DFT results

Q: What does optPBE-vdW give for the (010) surface plane of orthorhombic Y6Zn5Al [Cmmm] (15.0 Å slab)?
A: The work function is 3.7 eV.

Task: estimate the DFT-r2SCAN result for a neutral H interstitial in CsNaSe [P4/nmm] (24-atom cell).
Answer: largest shift of a host atom 0.120 Å

Task: estimate the DFT-r2SCAN result for the (010) surface of InSb2Se [P-1] (13.9 Å film).
Answer: surface energy 0.0 J/m2

Q: What does DFT-HSE06 give for the (110) surface plane of orthorhombic dicobalt silicide (4.4 Å slab)?
A: The computed band gap is 0.0 eV.
Experiment gives bulk Co2Si (Pnma) a band gap of 0 eV (metallic, no gap).

Q: What does DFT-HSE06 give for the (110) surface of SrGeF6 [Fm-3m] (8.9 Å film)?
A: The computed smallest direct gap is 6.742 eV.

Task: estimate the DFT-r2SCAN result for Sn substituting for Ti in Ti3InN [Pm-3m] (8.33% Sn).
Answer: mean distance from the doped site to its 2 nearest neighbours 2.509 Å and change in volume per atom 3.912 %

Q: What does DFT (LDA) give for a sheet of Ge2PtS2Te2 [C2/m] (3 layers)?
A: The ionization energy is 5.6 eV.

Q: What does r2SCAN+SOC give for the (10-10) surface of PdF3 [P321] (10.9 Å film) (remark: doubtful: it includes the strain energy of another functional's geometry)?
A: The surface energy is 0.4 J/m2.

Q: What does BLYP give for H_O (site 1 of 4) in orthorhombic HfW2TiO8 [Cmm2] (6.25% H doping)?
A: The density of states within about 0.4 eV of the Fermi level is 0.383 states/eV per atom.

Task: estimate the DFT-r2SCAN result for the (100) surface of MnGaAl2 [I4/mmm] (5.6 Å film).
Answer: surface energy 1.3 J/m2

Q: What does r2SCAN+SOC give for cubic Ba3BiO [Pm-3m] (remark: doubtful)?
A: The density of states within about 0.4 eV of the Fermi level is 0.590 states/eV per atom.

Task: estimate the WC result for CaAg2In [P63/mmc].
Answer: computed band gap 0.0 eV